{"formula": "otherwise H-covered Si(001)-2×1", "case": "band of the antisymmetric deformation of GeH3 bonded to Si (mixed with the antisymmetric deformation of GeH3 bonded to Ge; 2 modes per cell) at the reacting site after the step Ge2H6(g) → GeH3* + GeH3* (at the two atoms of one dimer (bare Si and bare Ge)), 2.4 nm² cell", "xc": "DFT-PBEsol", "remark": "not checked against measurements; the product may have lower forms", "infrared band strength per cell for out-of-plane polarisation [km/mol]": 2.0}
{"formula": "amorphous ZrO2 on an amorphous Al2O3 substrate", "case": "O atom (bonded to 3 Al at 1.76 to 1.90 Å; 2.6 Å from the defect's centre; 3.0 Å into the amorphous Al2O3 from the interface) at interstitial H (charge -1; 3.1 Å into the amorphous Al2O3 from the interface) in a stack", "xc": "PBEsol ΔSCF on HSE06 geometries", "remark": "atoms' shifts narrowly missed their lab check; one small model of the interface; includes a wider rearrangement of the stack; includes this model's interface dipole", "O 1s XPS peak shift toward higher binding energy from the average position inside the amorphous ZrO2 before the defect is introduced [eV]": 0.69, "oxygen 1s chemical shift excluding final-state screening, referred to the average photoemission line inside the amorphous ZrO2 film without the defect [eV]": -0.35, "total minus initial-state O 1s BE shift, both measured from the mean line inside the amorphous ZrO2 with the defect absent [eV]": 1.04}
{"formula": "HfSiO4", "sg": "I41/amd", "case": "La on Hf's site next to La on Hf's site, charge -1, spin 1/2, about C2h symmetry, nucleus: La with 8 O at 2.27 to 2.50 Å, part of the defect, 2.33 Å from the atom with the most spin, mean of 2 alike", "xc": "PBEsol on HSE06 geometries", "integrated spin magnetization in the atom's Voronoi volume [electrons]": 0.017}
{"formula": "monoclinic ZrO2", "case": "ruthenium incorporated on the zirconium sublattice (RuZr), charge +1, spin 3/2, about C1 symmetry, nucleus: Zr with 7 O at 2.04 to 2.25 Å, 3.2 Å from the atom with the most spin", "xc": "DD-PBE0 on HSE06 geometries", "remark": "hardly checked against measurements for such a metal; the isotropic part is numerically unsure by about 3 MHz; the isotropic part lacks core polarization", "a_iso(⁹¹Zr) [MHz]": -7.28}
{"formula": "free-standing (001) slab of polar orthorhombic (Pca21) Hf0.5Zr0.5O2 with 6 cation layers", "case": "polar axis c, Hf and Zr in alternating planes, 1×2 cell, with 2 OH⁻ on the positive face and 2 H⁺ on the negative face, doped with 1 Mg for Hf and 1 O vacancy per 53 Å² cell, dopants in the middle layers", "xc": "LDA on r2SCAN+rVV10 geometries", "remark": "not checked against measurements; the doped film is only metastable; includes a rearrangement of a face; sensitive to the arrangement of H; its sign can depend on which middle layer the dopants took", "dopant-induced shift in the vacuum-level step ΔE_vac (P+ surface minus P− surface) [eV]": -0.40}
{"formula": "TaS3", "sg": "C2/m, #12", "case": "r2SCAN-optimized geometry with lattice parameters b < c < a", "xc": "LAK + Boltzmann transport with a constant mean free path", "remark": "not checked against measurements; without dispersion, so weakly bound layers or chains may lie too far apart", "transverse Lorentz-force magnetoresistance Δρ/ρ (mean over three axes, B × MFP = 100 T nm) [%]": 2.2, "transverse Lorentz-force magnetoresistance Δρ/ρ (mean over three axes, B × MFP = 1000 T nm) [%]": 110, "longitudinal orbital magnetoresistance Δρ/ρ at Bℓ = 100 T nm, averaged over three axes [%]": 2.0, "longitudinal orbital magnetoresistance Δρ/ρ at Bℓ = 1000 T nm, averaged over three axes [%]": 59}
{"formula": "a-In-Zn-O (cation ratio In:Zn = 2:1)", "case": "O atom (bonded to 3 In and 1 Zn; 3.89 Å from the defect) at an O vacancy holding one H (charge +1; as H on metal; the missing O was bonded to 4 In; nearest metals In at 1.9 Å, In at 2.1 Å, In at 2.4 Å, In at 2.6 Å and In at 3.3 Å)", "xc": "HSE06 on r2SCAN geometries", "remark": "such values missed their lab check; a learned potential made the glass", "¹⁷O NMR quadrupolar coupling parameter C_Q [MHz]": 3.69}
{"formula": "4H-SiC(000-1), with one H on each top C atom, after adsorbing 6.1 H per nm²", "case": "removal of one surface atom as CH4(g), 0.98 nm² cell", "xc": "rev-vdW-DF2//r2SCAN+rVV10", "remark": "not checked against measurements; a rebuilt layer, which a real surface needn't reach; an upper bound; on the hexagonally stacked one of this polytype's two terraces", "energy cost of removal at the easiest site found, with any ligands abstracted from the surface [eV]": 3.34}